DFT results

We ran transition-state theory on optB88-vdW//r2SCAN+rVV10 on the reaction O-[C3H9Si]* + ZrCp(NMe2)3 → O-Zr(C5H5)(NMe2)2* + [C3H9Si]NMe2 (ZrCp(NMe2)3 = (cyclopentadienyl)tris(dimethylamido)zirconium) at a full inhibitor layer of (dimethylamino)trimethylsilane (bound by SiMe3(NMe2) + H* → SiC3H9* + C2H7N; 2.5 per nm²) on amorphous HfO2 with 6.7 OH per nm² (1.19 nm² cell, gas at 10 Pa) (remark: not checked against measurements; a higher saddle may lie on the way; a spectator ligand has slipped on or left its metal; from a constrained structure, not a true saddle; one patch of a glass that a learned potential made; with estimated vibrations) and found that its log10 of the net rate per site in s⁻¹, ignoring competing reactions (150 °C) is -27.5, its log10 of the net rate per site in s⁻¹, ignoring competing reactions (250 °C) is -23.3 and its log10 of the net rate per site in s⁻¹, ignoring competing reactions (350 °C) is -20.4.
We ran r2SCAN+rVV10 on the reaction Co(C5H5)* + H2 → CoH(C5H5)* + H* (with that H on an atom that held the fragment) on cobaltocene-exposed amorphous SiO2 (4.1 OH·nm⁻²) carrying O-Co(C5H5)* from reaction with O-H*, with CpH released (1.45 nm² cell) (remark: not checked against measurements; one patch of a glass that a learned potential made; the precursor's own reaction is doubtful; the slab has a lower form) and found that its reaction energy (from the separated reactants to the adsorbed products) is 0.28 eV.
We ran transition-state theory on rev-vdW-DF2//r2SCAN+rVV10 on the reaction O-H* + MoO2Cl2 → O-MoO2Cl* + HCl at a full inhibitor layer of 3-hexyne (bound by hexyne + H* → C6H11*; 2.8 per nm²) on wurtzite CoO(0001) with 5.7 bridging OH per nm² (a model of native cobalt oxide) (1.40 nm² cell, gas at 10 Pa) (remark: not checked against measurements; a higher saddle may lie on the way; an unconfirmed saddle; the separated products may be too high; this method nearly closes the oxide's gap; with estimated vibrations) and found that its log10 of the net rate per site in s⁻¹, ignoring competing reactions (250 °C) is -9.0, its log10 of the net rate per site in s⁻¹, ignoring competing reactions (400 °C) is -7.2 and its log10 of the net rate per site in s⁻¹, ignoring competing reactions (550 °C) is -5.9.
When the reaction [C8H17O3P]H* + RuO4 → [C8H17O3P]RuO3(OH)* at a full inhibitor layer of octylphosphonic acid (bound by OctPO3H2 → PC8H18O3* + ½ H2; 5.0 per nm²) on bare (100) face of TiN (1.78 nm² cell) is calculated with optB88-vdW//r2SCAN+rVV10 (remark: not checked against measurements; its electronic state is in doubt), the reaction energy (from the separated reactants to the adsorbed products) is -4.01 eV.